compound	symmetry	method	net magnetic moment [μB per atom]
LiFe<sub>6</sub>Ge<sub>4</sub>	R-3m	DFT (PBE)	0.00
Ga<sub>2</sub>GeO<sub>5</sub>	Pnnm	r²SCAN+rVV10	0.00
W4IrBC3	P63mc	r2SCAN meta-GGA	0.00
La<sub>2</sub>Sn<sub>5</sub>	Cmmm	r2SCAN meta-GGA	0.00
Na3Lu4Ti2O8	R-3m	r2SCAN meta-GGA	0.00
LaLu<sub>3</sub>O<sub>6</sub>	P6<sub>3</sub>/m	r²SCANh	0.00
KCuHfS<sub>3</sub>	Cmcm	r2SCAN meta-GGA	0.00
Ca<sub>2</sub>ThMn<sub>4</sub>Si<sub>4</sub>	Immm	r2SCAN meta-GGA	0.00
Ga<sub>3</sub>P<sub>4</sub>H<sub>3</sub>	Cm	r2SCAN meta-GGA	0.00
Cs<sub>3</sub>V<sub>7</sub>O<sub>16</sub>	P1	r²SCAN+U	0.08
lanthanum dioxide carbonate	Cm	r²SCAN+rVV10	0.00
Li<sub>2</sub>ZnH<sub>4</sub>	Fd-3m	DFT (PBE)	0.00
Li3U2N5	Cmmm	DFT (PBE)	0.00
K<sub>2</sub>AgRhCl<sub>6</sub>	P2<sub>1</sub>/c	HSEsol	0.00
Ra<sub>4</sub>Sr<sub>2</sub>Bi<sub>2</sub>O<sub>11</sub>	I4/mmm	r2SCAN meta-GGA	0.00
Sc<sub>3</sub>RhN	P4/nmm	r2SCAN meta-GGA	0.00